First-principles data

beta-Ge$_{3}$N$_{4}$, +3% biaxial strain in the (0001) plane, other dimensions held by HSE06@PBE -> theoretical smallest direct gap 2.379 eV
MgZnSe$_{2}$ (R$\bar{3}$m, rhombohedral), +1% uniaxial strain along [0001] by PBE -> lowest optical phonon at the zone centre (negative if imaginary) 36.54 cm⁻¹
TiWAl$_{4}$ (Amm2, orthorhombic) by PET-OMAD-S (machine-learned potential) -> energy of formation -0.23 eV/atom
Ti$_{3}$V$_{2}$N$_{5}$ (R$\bar{3}$m, rhombohedral), at 15 GPa by PET-MAD-S 1.6 (machine-learned potential) -> volume 8.7 Å³/atom
ZrTiGe$_{4}$O$_{12}$ (C2, monoclinic) by rigid-ion Morse (force field) -> lowest optical phonon at the zone centre (negative if imaginary) 108.7 cm⁻¹
Mn$_{2}$GaSi (Pmn2$_{1}$, orthorhombic), spins ferromagnetic by AM05 -> density of states within about 0.2 eV of the Fermi level 0.809 states/eV per atom, spin polarisation near the Fermi level -28.76 %, largest spin moment on one atom 2.267 μB
Cd$_{3}$H$_{4}$O$_{5}$ (P$\bar{3}$m1, trigonal) by PBEsol+D3 -> volume 9.9 Å³/atom
TiTaSi4 (F222), +4.5% uniaxial strain along [100] by r2SCAN -> longest distance from Ta to its first shell of neighbours 2.835 Å, mean transverse strain -0.594 %
Sn2AsBr (Pmn2_1), -2% biaxial strain in the (010) plane by rev-vdW-DF2 -> energy relative to the unstrained cell 4.275 meV/atom, mean in-plane stress, positive in tension -1.137 GPa
GaHf$_{2}$NbO$_{8}$ (I$\bar{4}$, tetragonal) by r2SCAN -> theoretical smallest direct gap 3.734 eV
α-Si3N4 (P31c), -2% uniaxial strain along [1-100] by r2SCAN -> energy relative to the unstrained cell 4.821 meV/atom, uniaxial stress, positive in tension -7.271 GPa
GeSi$_{7}$ (Pm, monoclinic), -2.4% uniaxial strain along [001] by PET-MAD-S 1.6 (machine-learned potential) -> volume 20.2 Å³/atom
La$_{2}$ScAlO$_{6}$ (I4/m, tetragonal), +3% biaxial strain in the (001) plane by PBEsol -> theoretical smallest direct gap 3.761 eV
Co$_{2}$PdNi$_{2}$ (R$\bar{3}$m, rhombohedral) by PBE -> net moment 1.01 μB/atom
In$_{3}$P$_{2}$As (I$\bar{4}$m2, tetragonal), -0.8% biaxial strain in the (100) plane by PBEsol -> energy relative to the unstrained cell 1.279 meV/atom, mean in-plane stress, positive in tension -0.980 GPa
AlBAs2 (P-3m1) by LDA -> theoretical band gap 0.00 eV